Task: estimate the PET-MAD-S 1.6 (machine-learned potential) result for BaSn₃Te₄ (space group Cmmm).
Answer: wavenumber of the lowest-lying optical phonon at the Brillouin zone centre (negative if imaginary) -65.52 cm⁻¹

Task: estimate the GGA-PBEsol result for CrB-type YGe (-1.2% [100] uniaxial strain).
Answer: wavenumber of the lowest-lying optical phonon at the Brillouin zone centre (negative if imaginary) 109.7 cm⁻¹

Q: What does B1WC give for CsKPH (space group P3m1)?
A: The wavenumber of the lowest-lying optical phonon at the Brillouin zone centre (negative if imaginary) is 65.25 cm⁻¹.

Task: estimate the r²SCAN result for SnSi₃Ge₄ (space group P3m1).
Answer: wavenumber of the lowest-lying optical phonon at the Brillouin zone centre (negative if imaginary) 49.25 cm⁻¹

Q: What does SevenNet-l3i5 (machine-learned potential) give for MgScCu₂ (space group Fm3̄m) ((111) plane strained biaxially by -1%)?
A: The wavenumber of the lowest-lying optical phonon at the Brillouin zone centre (negative if imaginary) is 114.1 cm⁻¹.

Q: What does DFT-LDA give for H₂SO₄ (space group C2/c) (P = 3 GPa)?
A: The wavenumber of the lowest-lying optical phonon at the Brillouin zone centre (negative if imaginary) is 43.81 cm⁻¹.

Task: estimate the r²SCAN result for In2SeS (space group R3m).
Answer: wavenumber of the lowest-lying optical phonon at the Brillouin zone centre (negative if imaginary) 28.54 cm⁻¹

Q: What does r²SCAN give for MgAg₂SnTe₄ (space group I4̄)?
A: The wavenumber of the lowest-lying optical phonon at the Brillouin zone centre (negative if imaginary) is 27.98 cm⁻¹, the mean κ_lat (T = 300 K) is 1.428 W m⁻¹ K⁻¹, the lattice thermal conductivity perpendicular to the c axis at 300 K is 1.426 W m⁻¹ K⁻¹, the lattice thermal conductivity parallel to c (300 K) is 1.432 W m⁻¹ K⁻¹ and the isotropic average of the lattice thermal conductivity tensor at 300 K in the absence of isotopic disorder is 1.434 W m⁻¹ K⁻¹.